Computed values

We ran PBEsol on a (132) slab of NiSi2 (fluorite structure, unreconstructed, vicinal to (111), terraces terminated by a complete Si-Ni-Si trilayer, second most stable edge termination in PBEsol at mid-range chemical potentials, lowest-coordinated atom 5-fold Si, Si excess of 1 per period relative to bulk plus terraces) (remark: not checked against measurements) and found that its surface energy per unit area (chemical potentials midway between the pure elements' limits) is 1.50 J/m^2.
When NaTl in P63/mmc (r2SCAN structure) is calculated with LAK + Boltzmann transport with a constant mean free path (remark: not checked against measurements), the transverse orbital magnetoresistance ratio averaged over three axes for field times mean free path of 100 T nm is 3.3 %, the transverse orbital magnetoresistance ratio averaged over three axes for field times mean free path of 1000 T nm is 96 %, the orbital contribution to the longitudinal magnetoresistance at Bλ = 100 T nm, averaged over x, y and z is 0.68 % and the orbital contribution to the longitudinal magnetoresistance at Bλ = 1000 T nm, averaged over x, y and z is 7.3 %.
We ran transition-state theory on r²SCAN+rVV10 on the reaction O-H* + Si2H6 → O-SiH3* + SiH4 on amorphous Al2O3 with 7.2 OH per 100 Å² of surface (1.11 nm² slab cell, gas phase at 10 Pa) (remark: this method missed its lab check on sticking probabilities; one patch of a glass that a learned potential made; other bonds change too; the slab has a lower form) and found that its log10 k_r (reverse reaction, k_r in s⁻¹) at 250 °C is -7.6 and its log10 of the reactive sticking probability at 250 °C is -8.1.
We ran optB88-vdW//r²SCAN+rVV10 on the reaction Si(nPr)Cl3 → Si(nPr)Cl2* + Cl* (Si(nPr)Cl3 = trichloro(propyl)silane) on bare TiN(100) (1.16 nm² cell) (remark: not checked against measurements) and found that its reaction energy with the products still adsorbed, referenced to the separated reactants is -1.99 eV.
When the reaction HfCl4 → HfCl3* + Cl* (dissociative adsorption) on pristine Mo(110) surface (periodic surface cell, 1.12 nm²) is calculated with rev-vdW-DF2//r²SCAN+rVV10 (remark: not checked against measurements), the adsorption energy before reaction, E(adsorbed) − E(separated) is -2.88 eV, the product energy referenced to the separated reactants is -2.85 eV and the reaction energy ΔE, separated reactants → product, at the most favorable site found is -2.90 eV.
We ran HSE06 ΔSCF on a Si atom (bonded to 1 O at 1.63 Å, 1 N at 1.76 Å and 2 C at 1.86 to 1.89 Å; 1.9 Å from the defect's centre; 0.7 Å into the 4H-SiC from the interface) at a C dangling bond (backed by three Si) (charge 0; spin moment 1 μB; 0.8 Å into the 4H-SiC from the interface) in a stack of nitrided SiO2 on 4H-SiC(11-20) (remark: atoms' shifts narrowly missed their lab check; one small model of the interface; the mean of any spin-split line; the frozen core made Si's shifts 12% too large in test molecules) and found that its Si 2p core-level shift relative to the mean binding energy inside defect-free 4H-SiC is 1.01 eV.
When thermal atomic layer deposition of CoSi from Co(CH2CHCH2)(CO)3 followed by SiH2Cl2 on the mixed Co/Si-terminated CoSi(100) surface (doses: 10 Pa for 2 s then 100 Pa for 10 s, with 5 s purges) is calculated with a mean-field microkinetic model on rev-vdW-DF2 (worse than guessing on published processes) (remark: this model missed its lab check; growth from the precursor alone may be false; the model has no sink for the precursor's carbon, so any that stays limits growth; some by-products' volatility is assumed; self-limited growth, off the film's composition, with solid C favoured; not yet steady), the net Co atom uptake per ALD cycle at 100 °C is 0.20 atoms/nm² and the net Si atom uptake per ALD cycle at 100 °C is 0.39 atoms/nm².
When molecular O2 trapped interstitially in an amorphous In/Ga/Zn oxide, In:Ga:Zn = 2:1:2 is calculated with HISS (remark: a learned potential made the glass; not checked against measurements, and a related check on crystals missed), the (0/-2) transition level SD over void-adjacent sites is 0.24 eV, the (0/-1) transition level SD over void-adjacent sites is 0.23 eV and the (-1/-2) transition level SD over void-adjacent sites is 0.28 eV.
When Br in place of one Mo atom 0.6 Å below the Si-terminated Mo3Si(110) surface (Br relaxes off the site) is calculated with RPBE on rescaled rev-vdW-DF2 geometries (remark: the same calculation in rev-vdW-DF2 missed its lab check on pure metals; metastable, as the impurity lies lower away from the site), the E_f(Br_Mo) vs. HBr(g) − 0.5 H2(g) and solid Mo is 1.56 eV and the solute segregation energy (zero at the corresponding site 4.1 Å deep, negative where this site is more stable) is -3.65 eV.
When c-Ge (Fd-3m) containing 1.4×10²¹ Ga atoms per cm³ on lattice sites (3.12 at.%) (non-SOC calculation, ordered array of neutral impurities, host at its undoped r2SCAN lattice constants, conduction band edge defined at L) is calculated with HSE06 on r²SCAN geometries (remark: not checked against measurements; the band edge that is followed isn't the host's outermost in this method), the calculated undoped host band gap is 0.733 eV.
When Y on the Si site in zinc-blende Si0.5Ge0.5 (atomically ordered alloy, defect with charge q = +1) is calculated with r2SCAN (remark: such values missed their lab check; one k-point can split like atoms by about 0.3 eV), the initial-state Ge 2p core-level shift ΔE_B with respect to the perfect crystal for the atom at 4.4 Å from the defect centre is 0.25 eV.
When the reaction O-H* + RuCpEt(CO)2 → O-RuEt(CO)2* + CpH (RuCpEt(CO)2 = dicarbonyl(cyclopentadienyl)(ethyl)ruthenium) at a full inhibitor layer of (dimethylamino)trimethylsilane (bound by SiMe3(NMe2) + H* → SiC3H9* + C2H7N; 0.7 per nm²) on methylated amorphous SiO2 (a model of SiOCH), with 2.8 Si-CH3 and 1.4 OH per nm² (1.45 nm² cell, gas at 10 Pa) is calculated with transition-state theory on r²SCAN+rVV10 (remark: not checked against measurements; one patch of a glass that a learned potential made; the slab may have a lower form; with estimated vibrations), the log10 of the net rate per site in s⁻¹ at 150 °C, for this reaction in the absence of competing ones is -15.6, the log10 of the net rate per site in s⁻¹ at 250 °C, for this reaction in the absence of competing ones is -12.1 and the log10 of the net rate per site in s⁻¹ at 350 °C, for this reaction in the absence of competing ones is -10.0.